DFT results

* orthorhombic Ba₂Y₂AgAuTe₆ (Amm2): HSE06 (remark: doubtful: it includes the strain energy of another functional's geometry) formation energy referenced to the Cmcm phases of BaYAgTe₃ and BaYAuTe₃ -0.250 meV per atom